Simulation summary

r²SCAN+rVV10 run on monoclinic Rb2HfSb2O6 (space group No. 12) finished: energy above the ground-state hull = 60 meV per atom, cohesive energy per atom = 5.03 eV per atom, density = 5.19 g/cm^3, SOC-corrected formation energy = -2.207 eV per atom
r²SCAN+rVV10 with HSE06 band edges run on 2H-MoS2 (space group No. 194), Be_Mo center (remark: further charges may be stable) finished: N_unpaired (q = -1) = 1
r²SCAN run on tetragonal MnPd4 (121) (space group No. 87), MnPd4-terminated, with MnPd4 beneath finished: outward relaxation of surface Pd atoms relative to the slab center = -0.01 angstrom, outward relaxation of surface Mn atoms relative to the slab center = -0.07 angstrom
r²SCAN+rVV10 with HSE06 band edges run on rhombohedral InSiTe (space group No. 166), V_In center finished: N_unpaired (q = 0) = 1, N_unpaired (q = -1) = 0.00
r²SCAN run on pyrochlore Bi2Ir2O7 (111), terminated by 3 O, with BiIr3 beneath finished: work function Φ = 3.87 eV
r²SCAN+rVV10 with HSE06 band edges run on rhombohedral TlBiTe2 (space group No. 166), Tm_Bi center, growth conditions most conducive to defect formation finished: ΔEf(q = 0) with the Fermi energy at the VBM = 0.01 eV
r²SCAN run on calcite-type AlBO3 (01-12) (space group No. 167), terminated by half a plane of BO, with O beneath finished: energy of occupied surface states above the valence band maximum = 0.78 eV, offset of the empty surface band minimum below the bulk CBM = 0.33 eV, isotropic part of the surface stress tensor (positive for tension) = 2.2 N/m
r²SCAN+rVV10 run on GeAsTe3 (space group P21/m), (001) surface, ending in half a plane of As over Te and, on the other side, ending in half a plane of As over 2 Te finished: mean surface excess energy per unit area = 0.38 J m-2, mean direction-averaged surface stress (tensile positive) = 0.4 N/m
r²SCAN run on YRhGe2 (space group Immm), (103) surface, ending in YGe2 over 2 Ge finished: surface energy γ = 1.23 J m-2
r²SCAN+U+rVV10 run on orthorhombic CsFeCl4 (001) (space group No. 62), Cl-terminated, with Cl and CsCl2 beneath, from the bulk band edges finished: conduction band minimum below the vacuum level = 5.09 eV
r²SCAN with HSE06 band edges run on Cu6Zn3As4S12 (space group R3), As on Zn's site (remark: further charges may be stable) finished: transition level ε(1+/1-) measured from the VBM = 0.64 eV, transition level ε(1+/1-) measured down from the CBM = 0.99 eV
HSE06 run on BeO (space group P42/mnm), interstitial H finished: transition level ε(1+/1-) measured from the VBM = 5.53 eV, transition level ε(1+/1-) measured down from the CBM = 3.61 eV
r²SCAN+rVV10 run on ThSe2 (space group Pnma), (100) surface, ending in Se over Se finished: surface energy γ = 0.75 J m-2
HSE06 run on chalcopyrite CuInS2 (space group I-42d), (101) surface, ending in Cu over S, from the bulk band edges finished: ionization potential (IP) = 5.88 eV; vs expt.: CuInS2 (I-42d): ionisation energy 5.05 eV
r²SCAN with HSE06 band edges run on monoclinic Pb3GeO5 (space group No. 4), V_Ge center, growth conditions most conducive to defect formation finished: ΔHf (EF = E_VBM + Eg/2) = 3.23 eV
HSE06 run on trigonal HgTe (10-12) (space group No. 154), Te-terminated, with Hg3Te beneath, from the bulk band edges finished: conduction band minimum below the vacuum level = 4.22 eV; vs expt.: HgTe (F-43m): electron affinity 5.5 eV
HSE06 run on monoclinic HfVO4 (110) (space group No. 12), O-terminated, with O and V beneath, from the bulk band edges finished: conduction band minimum below the vacuum level = 3.84 eV
r²SCAN+rVV10 run on tetragonal AgIn2AsS2 (001) (space group No. 119), terminated by half a plane of Ag, with S beneath finished: isotropic part of the surface stress tensor (positive for tension) = 0.1 N/m
r²SCAN run on GaAs, O_As-Be_Ga pair (remark: the host may rearrange around Be_Ga–O_As(-2)) finished: metastable transition level ε(1-/2-) measured from the VBM = 0.79 eV
r²SCAN+rVV10 run on triclinic Nb2S9 (space group No. 2) finished: formation enthalpy = -0.68 eV per atom
r²SCAN run on monoclinic La4Ni2Zn3 (10-1) (space group No. 10), terminated by half a plane of Zn, with La beneath finished: isotropic part of the surface stress tensor (positive for tension) = 0.0 N/m
HSE06 run on In0.75Sc0.25TaO4 (space group P2/c), random alloy finished: calculated energy gap including spin-orbit interaction = 5.36 eV, calculated Eg^dir = 5.67 eV, calculated band gap bowing parameter = 0.72 eV
r²SCAN run on Er2Rh3Si (space group R-3m), (10-11) surface, ending in Rh over Er finished: work function Φ = 3.54 eV
r²SCAN with HSE06 band edges run on chalcopyrite GaAlAs2 (space group I-42d), O on As's site finished: N_unpaired (q = +1) = 0.00, N_unpaired (q = -1) = 0.00, N_unpaired (q = -2) = 1